When a neutral vacancy on the Zr sublattice in calcium zirconium iron silicide (CaZrFe₄Si₄) (P4/mmm) (40-atom host supercell, chemical potentials taken from the elemental phases) is calculated with r2SCAN meta-GGA (remark: doubtful: it relaxed to a cell whose proportions differ from the given one's by over 8%), the defect formation energy is 4.36 eV.
We ran r2SCAN meta-GGA on Sc₄Pt₂AgZn intermetallic (R3̄m) and found that its lattice constant a is 4.690 Å, its lattice constant c is 23.02 Å, its density is 8.444 g/cm³, its mean distance to the nearest neighbour is 2.843 Å and its shortest distance between two atoms is 2.828 Å.
When a neutral Si-on-C antisite (next to 3 Ta and 3 Ti) in TaTi2C2Si (P-3m1) (48-atom cell, from the pure elements) is calculated with DFT-LDA (remark: doubtful: it includes the strain energy of another functional's geometry), the defect formation energy is 3.38 eV.
We ran DFT-LDA on ruthenium zinc oxide (Ru₂ZnO₆) (P4₂/mnm) (remark: doubtful: the average over energy may be far from the value at the Fermi level itself, and can even change the other way) and found that its density of states within about 0.4 eV of the Fermi level is 0.570 states/eV per atom.
We ran r2SCAN+SOC on RuZn3Cd3 (C2/m) and found that its density of states within about 0.4 eV of the Fermi level is 0.372 states/eV per atom.
In experiments on HgO (Pnma), the band gap is 2.15 eV (300 K). We ran HSE06+D3(BJ) on hexagonal mercury(II) oxide and found that its calculated widest gap near the Fermi level is 2.689 eV and its calculated gap between filled and empty levels is 2.689 eV.
When a Ge-on-As substitution in tilasite (MgCaAsO₄F) (on 1 of 4 sublattice sites) is calculated with DFT-LDA (remark: doubtful: it includes the strain energy of another functional's geometry), the substitution energy is 1.83 eV.
When a neutral H interstitial defect in hafnium tungsten ruthenium carbide (HfWRuC) (P6̄m2) (32-atom simulation cell) is calculated with r2SCAN meta-GGA, the density of states within about 0.4 eV of the Fermi level is 0.472 states/eV per atom.
We ran DFT (PBEsol) on the (010) face of tantalum vanadium nitride (TaV₂N) (C2/m) (6.5 Å thick layer) and found that its density of states within about 0.2 eV of the Fermi level is 0.881 states/eV per atom.
We ran PET-MAD-S 1.6 (machine-learned potential) on strontium bismuth iodide (Sr₂BiI) (R3̄m) and found that its shear modulus (Hill average) is 14.23 GPa, its Young's modulus (Hill average) is 34.96 GPa, its elastic constant C11 is 43.55 GPa, its elastic constant C12 is 12.83 GPa, its elastic constant C13 is 12.54 GPa and its elastic constant C33 is 31.93 GPa.
When the (100) face of BaSr₈Ca₄ intermetallic (I4/m) (7.4 Å thick layer) is calculated with optB88-vdW, the work function is 2.59 eV.
When a S-on-Cl substitution in CrFCl₂ (Immm) (on 1 of 16 sublattice sites) is calculated with DFT-LDA, the net spin moment of the cell is 1 μB and the largest spin moment on one atom is 2.979 μB.
When the (100) surface of LuAgTe2 (P-421m) (13.7 Å film) is calculated with DFT (PBEsol), the surface energy is 0.52 J/m².
We ran DFT (PBEsol) on a neutral vacancy on the Pd sublattice (site 1 of 3) in Pd₄Sr₂GeAs₃ (P4̄m2) (30-atom host supercell, chemical potentials taken from the elemental phases) (remark: doubtful: it relaxed to a cell whose proportions differ from the given one's by over 8%) and found that its defect formation energy is 1.20 eV.
We ran r2SCAN meta-GGA on a Ta-on-Mo substitution in zirconium molybdenum boride (ZrMo₂B₄) (C2/m) (on 1 of 10 sublattice sites) and found that its lattice constant a is 4.555 Å, its lattice constant b is 13.93 Å, its lattice constant c is 3.139 Å, its mean distance from the doped site to its 7 nearest neighbours is 2.393 Å and its change in volume per atom is 0.539 %.
When the (101) face of BaTiPt intermetallic (P4/nmm) (11.6 Å thick layer) is calculated with r2SCAN meta-GGA, the surface energy is 1.00 J/m².
We ran MS0 on the (110) surface of Al2AsBi (I-42d) (4.3 Å film) (remark: doubtful: it includes the strain energy of another functional's geometry) and found that its surface energy is 0.54 J/m².
We ran HSE06 hybrid DFT on Sr₂PtZn intermetallic (Amm2) and found that its calculated band gap is 0.00 eV.
We ran r2SCAN+rVV10 on strontium nickel zinc fluoride (SrNi₂ZnF₈) (Cmmm) and found that its net moment is 0.33 μB per atom.
We ran DFT (PBEsol) on the (010) face of Y₂PdCuAl₄ intermetallic (Amm2) (10.6 Å thick layer) and found that its surface energy is 1.62 J/m².
When the (112̄0) face of YPt₂Al intermetallic (R3̄m) (6.5 Å thick layer) is calculated with SevenNet-l3i5 (machine-learned potential), the surface energy is 1.18 J/m².
When a neutral vacancy on the O sublattice (next to 1 Ti) in lead zirconium titanium oxide (Pb₃Zr₂TiO₉) (P3m1) (30-atom host supercell, chemical potentials taken from the elemental phases) is calculated with DFT (PBEsol), the defect formation energy is 4.79 eV.
We ran r2SCAN meta-GGA on a Ca-on-Sc substitution (site 2 of 4) in strontium scandium oxide (Sr₃Sc₄O₉) (R3) (on 1 of 8 sublattice sites) and found that its net spin moment of the cell is 1 μB and its largest spin moment on one atom is 0.262 μB.
We ran DFT (PBEsol) on BaPd₂Au intermetallic (R3̄m) (remark: without LO-TO splitting) and found that its top optical phonon is 179 cm⁻¹.
We ran HSE06 hybrid DFT on gadolinium oxide (GdO₂) (C2/m) and found that its net moment is 2.33 μB per atom.
We ran PET-OMAD-S (machine-learned potential) on a Sn-on-Sb substitution (site 4 of 6) in a sheet of Sb₂SSeTe (on 1 of 18 sublattice sites) and found that its substitution energy is -0.24 eV.
We ran TASK on Mo2V2S3Te5 (P3m1) and found that its density of states within about 0.4 eV of the Fermi level is 0.176 states/eV per atom, its spin polarisation near the Fermi level is 30.94 % and its largest spin moment on one atom is 1.448 μB.
When the (110) face of Ti₄TaAl₅ intermetallic (P2/m) (5.2 Å thick layer) is calculated with HSE06 hybrid DFT, the work function is 3.70 eV.
When lead cadmium mercury selenide (PbCd₂HgSe₄) (I4̄2m) is calculated with DFT-LDA, the hole mass (harmonic mean over directions) is 0.879 m_e.
When the (101) surface of BaMg2Bi2 (I4/mmm) (13.2 Å film) is calculated with HSE06 hybrid DFT, the surface energy is 0.48 J/m².
We ran DFT (PBEsol) on the (001) face of Pb₂O₃ (lead sesquioxide) (P2₁/c) (3.6 Å thick layer) and found that its ionization potential is 5.55 eV.
When PtAg intermetallic (R3̄m) is calculated with DFT (PBEsol), the density of states within about 0.2 eV of the Fermi level is 0.692 states/eV per atom and the mean Fermi velocity is 5.168 10⁵ m/s.